Calculations on PtSi(110)//Si0.5Ge0.5(111) interface, C on Ge/Si site (0.63×10¹⁴ per cm²) with r²SCAN (remark: another sort of site lies lower; an idealized interface; this method failed its lab check) yield an E_seg (relative to bulk Si0.5Ge0.5) of -1.46 eV and an E_seg (relative to bulk PtSi) of -3.90 eV.
With r2SCAN with HSE06 band edges, we obtain for the largely disordered CrHf–amorphous HfO2 interface, with 4.5 interfacial O atoms per nm² (remark: a learned potential made the glass; doubtful) a Schottky barrier to the valence band of 4.42 eV.
With r2SCAN with HSE06 band edges, we obtain for HfPt on amorphous Al2O3 (remark: a learned potential made the glass; doubtful) a Schottky barrier to the valence band of 4.421 eV.
With r2SCAN+rVV10, we obtain for Cu(100)/SrWO4(001) (remark: this method failed a lab check: work of separation) an ideal work of separation of 0.64 J m⁻².
With r2SCAN with HSE06 band edges, we obtain for Cr/SiGe(100) a Schottky barrier to the conduction band of 0.64 eV and a Schottky barrier to the valence band of 0.39 eV.
With r²SCAN, we obtain for Mo_Ti substitutional impurity at the interface between TiC(111) and 4H-SiC(000-1) (3.05×10¹⁴ per cm²) (remark: an idealized interface; this method failed its lab check on Si and Ge) an E_seg (relative to bulk TiC) of 0.10 eV and an n-type SBH modulation by the interfacial dopant, relative to the undoped contact of 0.17 eV.
With r²SCAN, we obtain for Zr3Si2 on Si(111), with segregated P an interface energy of 0.36 J m⁻².
Calculations on the ZnTiO3(10−14) (ilmenite structure)/TiN(001) interface with r2SCAN+rVV10 yield an interfacial distance of 1.75 angstrom.
Calculations on the Hf3Al–amorphous HfO2 interface with r²SCAN (remark: a learned potential made the glass) yield a workfunction of the detached gate metal of 3.576 eV and a work per unit area to separate the interface without relaxation of 3.465 J m⁻².
With r²SCAN, we obtain for NiSi on Si(001), with segregated Ca an interface energy of 1.05 J m⁻².
Calculations on Dy(10-10)/YNbO4(010) with r2SCAN+rVV10 yield a closest atomic contact across the interface of 2.12 angstrom and an interfacial dipole of -0.36 eV.
Calculations on Bi/SiGe(110) with r²SCAN yield an interface energy of 0.61 J m⁻².
With r2SCAN+rVV10 with HSE06 band edges, we obtain for RuIn3(100) grown on Sc4C3(100) a ΔE_v (RuIn3 relative to Sc4C3) of -0.23 eV and a ΔE_c (RuIn3 relative to Sc4C3) of -0.64 eV.
Calculations on HgIn(11-20)/cubic CdS(100) with r2SCAN+rVV10 yield a closest atomic contact across the interface of 2.59 angstrom and an interfacial dipole of -0.24 eV.
Calculations on GdSb(100)/ZrS2(0001) with r2SCAN+rVV10 (remark: this method failed a lab check: work of separation) yield an ideal work of separation of 0.53 J m⁻².
With r²SCAN, we obtain for interstitial H at the Ge/Si(111) interface (1.95×10¹⁴ per cm²) an interfacial segregation energy (Si bulk reference) of -0.05 eV, an interfacial segregation energy (Ge bulk reference) of -0.06 eV and a transfer energy from bulk Si to bulk Ge of 0.01 eV.
Calculations on Cmcm SrSn(010) on F-43m SiC(110) with r2SCAN+rVV10 with HSE06 band edges (remark: this method failed a lab check: a barrier's change between two metals on one substrate) yield a Schottky barrier to the conduction band of 0.37 eV and a Schottky barrier to the valence band of 1.86 eV.
With r²SCAN, we obtain for largely disordered W3Y on amorphous Al2O3 with 4.5 O/nm² between them (remark: a learned potential made the glass; this method failed its lab check) a metal gate effective work function of 3.734 eV.
Calculations on MgSiAs2(001) grown on Ge(100), coincidence cell 2 with r2SCAN+rVV10 with dielectric-dependent hybrid r2SCAN band edges (remark: this method missed its lab check) yield a ΔE_v (MgSiAs2 relative to Ge) of -1.13 eV and a ΔE_c (MgSiAs2 relative to Ge) of 0.23 eV.
Calculations on amorphous SiO2/predominantly crystalline HfO2 with an oxide layer of 75% protactinium and 25% indium with r²SCAN (remark: a learned potential made the glass) yield a ΔV_T of -0.176 V, an added thickness of 3.110 angstrom and a formation energy E_f per cation (crystalline oxide reference) of 0.290 eV.
With r2SCAN with HSE06 band edges, we obtain for Cu2Sb/β-Ga2O3(100) (remark: this method failed its lab check) a Schottky barrier to the conduction band of 0.94 eV and a Schottky barrier to the valence band of 3.25 eV.
Calculations on Ta5N6(0001)/LaMg2(111) with r2SCAN+rVV10 yield an ideal work of separation of 2.55 J m⁻², a closest atomic contact across the interface of 2.22 angstrom and a work function of Ta5N6 minus that of LaMg2 of 0.80 eV.
With HSE06+SOC, we obtain for Si0.03125Ge0.96875/Si0.4375Ge0.46875Sn0.09375 on Ge(110) a ΔE_c (Si0.4375Ge0.46875Sn0.09375 relative to Si0.03125Ge0.96875) of -0.068 eV, a ΔE_v (Si0.03125Ge0.96875 relative to Si0.4375Ge0.46875Sn0.09375) of 0.212 eV, a calculated energy gap of Si0.03125Ge0.96875 of 0.724 eV and a calculated energy gap of Si0.4375Ge0.46875Sn0.09375 of 0.868 eV.
Calculations on Au(100)/SiSe2(110) with r2SCAN+rVV10 (remark: this method failed a lab check: work of separation) yield an ideal work of separation of 0.41 J m⁻².
With r2SCAN+rVV10 with HSE06 band edges, we obtain for CaPtF6(01-12) grown on MoSe2(0001) a ΔE_v (CaPtF6 relative to MoSe2) of -3.30 eV and a ΔE_c (CaPtF6 relative to MoSe2) of -0.05 eV.
With r2SCAN with HSE06 band edges, we obtain for LaPb3 on diamond(111) (remark: this method failed its lab check) a Schottky barrier to the conduction band of 3.86 eV and a Schottky barrier to the valence band of 1.43 eV.
With HSE06+SOC, we obtain for AlSb/Al0.5625Ga0.4375As0.125Sb0.875 on AlSb(001) a ΔE_c (Al0.5625Ga0.4375As0.125Sb0.875 relative to AlSb) of -0.189 eV, a ΔE_v (AlSb relative to Al0.5625Ga0.4375As0.125Sb0.875) of -0.211 eV, a calculated energy gap of AlSb of 1.543 eV and a calculated energy gap of Al0.5625Ga0.4375As0.125Sb0.875 of 1.144 eV.
Calculations on the FeNi(001)/SrWO4(001) interface with r2SCAN+rVV10 with HSE06 band edges (remark: this method failed a lab check: a barrier's change between two metals on one substrate) yield a Schottky barrier to the conduction band of 1.66 eV and a Schottky barrier to the valence band of 4.29 eV.
Calculations on P-4m2 InGaAs2(100) [zincblende (110)] on P-4m2 AlGaAs2(100) [zincblende (110)] with r2SCAN+rVV10 with HSE06 band edges (remark: not checked against measurements) yield a ΔE_v (InGaAs2 relative to AlGaAs2) of 0.43 eV and a ΔE_c (InGaAs2 relative to AlGaAs2) of -0.76 eV.
Calculations on InGaO3(10-12)/SnTe(110) with r2SCAN+rVV10 yield an ideal work of separation of 0.97 J m⁻², a closest atomic contact across the interface of 2.09 angstrom and an interfacial dipole of 0.95 eV.
With r2SCAN+rVV10 with HSE06 band edges, we obtain for Cmc21 Mg2PN3(100) on P63/mmc MoS2(0001) a ΔE_v (Mg2PN3 relative to MoS2) of 0.57 eV and a ΔE_c (Mg2PN3 relative to MoS2) of 4.27 eV.
With r2SCAN+rVV10, we obtain for the MgF2(101) (rutile structure)/Nb(110) interface an interfacial distance of 1.96 angstrom.